First-principles data

r2SCAN+rVV10 predicts that a wurtzite AlN(0001) film sandwiched between two Pt(111) electrodes under short-circuit boundary conditions (8 cation planes thick, fcc Pt strained to fit the film, abrupt single-domain model, with 1/3 H added for each outermost cation at its top interface, polarized away from the top interface, planes counted from the interface that the polarization points away from) (remark: not checked against measurements; an electrode reconstructed) has an average Bader charge of the cations in cation plane 7 of 2.40 e and an average Bader charge of the cations in cation plane 8 of 2.35 e. r2SCAN+rVV10 gives the short-circuited RuO2(100)/Pca2_1-Hf0.5Zr0.5O2(001)/RuO2(100) heterostructure with each electrode terminated by its O plane (8 cation planes thick, ordered alloy, rutile RuO2 strained to fit the film, abrupt single-domain model, polarization counted from cubic fluorite, with 1/2 O added and 1/2 H added for each outermost cation at its top interface, polarized away from the top interface, planes counted from the interface that the polarization points away from) (remark: not checked against measurements; the film became distorted at an interface) an average Bader charge of the cations in cation plane 7 of 2.66 e and an average Bader charge of the cations in cation plane 8 of 2.63 e. r2SCAN+rVV10 predicts that a capacitor stack at 0 V (film: wurtzite Al0.67Sc0.33N (0001), both electrodes: Co (0001)) (8 cation planes thick, ordered alloy with zigzag chains of the rarer cation, hcp Co strained to fit the film, abrupt single-domain model, planes counted from the interface that the polarization points away from) (remark: not checked against measurements; an electrode reconstructed) has an average Bader charge of the cations in cation plane 7 of 2.23 e and an average Bader charge of the cations in cation plane 8 of 2.13 e. r2SCAN+rVV10 predicts that the short-circuited TiN(111)/Pca2_1-Hf0.5Zr0.5O2(001)/TiN(111) heterostructure with each electrode terminated by its Ti plane (8 cation planes thick, ordered alloy, rock-salt TiN strained to fit the film, abrupt single-domain model, polarization counted from cubic fluorite, with 1/2 O added and 1/2 H added for each outermost cation at its top interface, polarized toward the top interface, planes counted from the interface that the polarization points away from) (remark: not checked against measurements) has an average Bader charge of the cations in cation plane 7 of 2.63 e and an average Bader charge of the cations in cation plane 8 of 2.25 e.